SiH₂OC(CH₃)(CHC(CH₃)(O))/Cu(111)
functional: optB88-vdW//rev-vdW-DF2
remark: the same calculation in rev-vdW-DF2 missed its lab check
E_form using CH₄, H₂O, SiH₄ and H₂ gases as references: 3.88 eV

F on O's site in amorphous In-Ga oxide (In:Ga = 1:2), at an O site originally bonded to Ga at 1.86 Å, Ga at 1.87 Å, Ga at 2.06 Å, Fermi level at the conduction band minimum, against ½F2 and ½O2
functional: hybrid DFT (HSE06)
remark: a learned potential made the glass; not checked against measurements; one site in one model
defect formation energy, q = +1: -0.71 eV

Si(CH3)(OC(CH3)(CHC(CH3)(O))) adsorbed on Mo(110)
functional: r2SCAN+rVV10//rev-vdW-DF2
remark: the same calculation in rev-vdW-DF2 missed its lab check
E_form using CH₄, SiH₄, H₂O and H₂ gases as references: 2.00 eV

peroxide center from intrinsic hole trapping (q = +2) in amorphous indium-gallium-zinc oxide with a metal atom ratio of 2:1:2, on atoms within a few Å of an O site at the top of the valence band, originally bonded to Zn at 1.85 Å, Zn at 1.90 Å, In at 2.11 Å, Fermi level at the conduction band minimum, against the perfect film
functional: DD-PBE0
remark: a learned potential made the glass; not checked against measurements, and a related check on crystals missed; one site in one model
defect formation energy, q = +2: 3.17 eV

SiF(CH₃)₂ adsorbed on the Ru (0001) facet
functional: rev-vdW-DF2
remark: this method missed its lab check
E_form using CH₄, SiH₄, HF and H₂ gases as references: -2.00 eV

Ir(CH₃NC(CH₃)NCH₂)(CO)₂ adsorbate on the Ir(111) slab
functional: r2SCAN+rVV10//rev-vdW-DF2
remark: the same calculation in rev-vdW-DF2 missed its lab check
energy of formation from Ir(s), CH₄(g), NH₃(g), H₂O(g) and H₂(g): 6.51 eV

CH₃C(CH)CH adsorbed on the W (110) facet
functional: optB88-vdW//rev-vdW-DF2
remark: the same calculation in rev-vdW-DF2 missed its lab check
formation energy relative to CH₄(g) and H₂(g): 1.97 eV

F_O defect in a-In-Ga-Zn-O with a cation ratio of In:Ga:Zn = 3:1:2, at an O site originally bonded to Ga at 1.85 Å, Zn at 2.02 Å, Zn at 2.05 Å, In at 2.11 Å, Fermi level at the conduction band minimum, against ½F2 and ½O2
functional: HISS
remark: a learned potential made the glass; not checked against measurements; one site in one model
defect formation energy, q = +1: -0.52 eV

N_O defect in a-In-Ga-Zn-O with a cation ratio of In:Ga:Zn = 2:1:3, at an O site originally bonded to Ga at 1.86 Å, Zn at 1.99 Å, Zn at 2.07 Å, In at 2.24 Å, Fermi level at the conduction band minimum, against ½N2 and ½O2
functional: hybrid DFT (HSE06)
remark: a learned potential made the glass; not checked against measurements, and a related check on crystals missed; one site in one model
defect formation energy, q = +1: 5.79 eV
defect formation energy, q = -1: 3.35 eV

Ta(N(CH3)2)(NH3) adsorbed on N-terminated ε-TaN(10-11)
functional: RPBE//rev-vdW-DF2
remark: the same calculation in rev-vdW-DF2 missed its lab check
energy of formation from Ta(s), CH₄(g), NH₃(g) and H₂(g): 1.34 eV

interstitial F in non-crystalline In₂O₃, at a site where it rests at charge -1 as a fluoride ion, with F bonded to In at 2.22 Å, In at 2.24 Å, Fermi level at the conduction band minimum, against ½F2
functional: DFT (r2SCAN)
remark: a learned potential made the glass; not checked against measurements; one site in one model
defect formation energy, q = -1: -2.75 eV

N_O defect in a-In-Ga-Zn-O with a cation ratio of In:Ga:Zn = 3:2:1, at an O site originally bonded to Ga at 1.85 Å, Ga at 1.88 Å, In at 2.20 Å, Fermi level at the conduction band minimum, against ½N2 and ½O2
functional: DD-PBE0
remark: a learned potential made the glass; not checked against measurements, and a related check on crystals missed; a single hole may be bound too weakly; one site in one model
defect formation energy, q = 0: 4.54 eV

CH₃C adsorbed on the Rh (111) facet
functional: rev-vdW-DF2
remark: this method missed its lab check
formation energy relative to CH₄(g) and H₂(g): 0.84 eV

oxygen adatom on the (111) surface of nickel
functional: RPBE//rev-vdW-DF2
remark: the same calculation in rev-vdW-DF2 missed its lab check
formation energy relative to H₂O(g) and H₂(g): 0.36 eV

an N vacancy near the interface of Si3N4 on Si(001), 0.3 Å into the amorphous Si3N4 from interface 1, at a site bonded to 3 Si, Fermi level at the VBM of Si, against N2 molecules
functional: HISS
remark: one site in one model; a nearby site is lower; a lower state of another sort isn't counted; not checked against measurements
formation energy (q = +1): 3.34 eV

F interstitial defect in a low-density amorphous InGaZnO₄ network (5.53 g cm⁻³), at a site where it rests at charge -1 as a fluoride ion, with F bonded to Zn at 1.95 Å, Zn at 2.08 Å, Fermi level at the conduction band minimum, against ½F2
functional: hybrid DFT (HSE06)
remark: a learned potential made the glass; not checked against measurements; one site in one model
defect formation energy, q = -1: -3.16 eV

Hf(HCl)NCl adsorbed on the Hf/N-terminated HfN(100) surface
functional: r2SCAN+rVV10//rev-vdW-DF2
remark: the same calculation in rev-vdW-DF2 missed its lab check; the program warned about an electronic state
energy of formation from Hf(s), HCl(g), NH₃(g) and H₂(g): -3.37 eV

interstitial Cl in amorphous In-Zn-O with an In/Zn atomic ratio of 1/5, mean over sites, Fermi level at the conduction band minimum, against ½Cl2
functional: DD-PBE0
remark: a learned potential made the glass; not checked against measurements
defect formation energy, q = -1: -1.08 eV

adsorbed SiCl₃ on Si-terminated Mo₅Si₃(110)
functional: RPBE//rev-vdW-DF2
remark: the same calculation in rev-vdW-DF2 missed its lab check; some starts fell apart, so it may be short-lived
formation energy relative to HCl(g), SiH₄(g) and H₂(g): -2.25 eV

N-for-O substitution in amorphous In-Zn oxide with 5 In to every 1 Zn, at an O site originally bonded to Zn at 2.07 Å, In at 2.16 Å, In at 2.19 Å, In at 2.33 Å, Fermi level at the conduction band minimum, against ½N2 and ½O2
functional: HSE06 (relaxed in HSE06)
remark: a learned potential made the glass; not checked against measurements, and a related check on crystals missed; one site in one model
defect formation energy, q = 0: 4.94 eV
defect formation energy, q = -1: 4.09 eV

adsorbed CH₃C(O)CHC(C)O on Si-terminated CoSi₂(111)
functional: r2SCAN+rVV10//rev-vdW-DF2
remark: the same calculation in rev-vdW-DF2 missed its lab check; the surface itself rearranges
formation energy relative to CH₄(g), H₂O(g) and H₂(g): 5.85 eV

SiCl adsorbed on Co(0001)
functional: RPBE//rev-vdW-DF2
remark: the same calculation in rev-vdW-DF2 missed its lab check; some starts fell apart, so it may be short-lived
formation energy relative to SiH₄(g), HCl(g) and H₂(g): -1.40 eV

interstitial F in amorphous Ga-Zn-O with an Ga/Zn atomic ratio of 1/1, at a site where it rests at charge -1 as a fluoride ion, with F bonded to Ga at 1.88 Å, Zn at 2.15 Å, Fermi level at the conduction band minimum, against ½F2
functional: HSE06 (relaxed in HSE06)
remark: a learned potential made the glass; not checked against measurements; one site in one model
defect formation energy, q = -1: -3.84 eV

F on O's site in amorphous Ga-Zn oxide (Ga:Zn = 5:1), at an O site originally bonded to Ga at 1.79 Å, Ga at 1.88 Å, Ga at 1.91 Å, Fermi level at the conduction band minimum, against ½F2 and ½O2
functional: DD-PBE0
remark: a learned potential made the glass; not checked against measurements; one site in one model
defect formation energy, q = +1: 1.52 eV
defect formation energy, q = -1: -0.84 eV